Computed values

crystal & system & theory & remark & result \\
\hline
baddeleyite-type HfO2 & (Si_{Hf}–Si_{Hf}) defect complex, charge +1, spin 1/2, about C1 symmetry, nucleus: O with 3 Hf at 2.07 to 2.17 Å and 1 O at 2.13 Å, 2.13 Å from the atom with the most spin & PBEsol on HSE06 geometries & - & ¹⁷O hyperfine coupling (A_xx + A_yy + A_zz)/3 -51.1 MHz; A_dip(¹⁷O) (A∥ = A_iso + 2A_dip) -66.1 MHz; ¹⁷O quadrupolar coupling constant C_Q -5.44 MHz; site spin magnetisation (Voronoi-cell integration) 0.418 electrons \\
protolytic elimination of C2H6 from Ga(C2H5)3 + CH3CH2OH to form Ga(CH3CH2O)(C2H5)2 in the gas phase & - & PW6B95-D3(BJ)//ωB97X-D3(BJ) & - & ΔH_rxn at 298 K -97.8 kJ/mol \\
amorphous phase of In-Ga-Zn-O with 2:3:1 cation stoichiometry & Zn atom (bonded to 4 O; 3.82 Å from the defect) at an O vacancy (charge +2; the missing O was bonded to 2 In and 2 Ga; nearest metals Ga at 2.4 Å, In at 2.5 Å, Ga at 2.6 Å, In at 2.9 Å and In at 3.6 Å) & r2SCAN meta-GGA & not checked against measurements; a learned potential made the glass; without the cell's charged background, about 0.2 eV higher per unit of positive charge; with the core hole its sign may differ & Zn 1s binding energy shift in the initial-state approximation, relative to the Zn mean in the pristine film -0.14 eV; Zn 1s binding energy shift without final-state effects, relative to the same atom in the absence of the defect 0.15 eV \\
dimerized Si(100) (2×1) with a single Br chemisorbed on every dimer atom & one impact of a neutral 50 eV Ar atom, 0° incidence, line of flight 0.93 Å from Br located 2.1 Å above the top and 0.70 Å from Si located at the top, surface temperature 0 K, depths relative to the host's highest atom, below positive & r2SCAN molecular dynamics & one trajectory, not a mean & E_kin of the slab at 297.1 fs 10.58 eV; E_kin of the slab at 549.1 fs 9.72 eV \\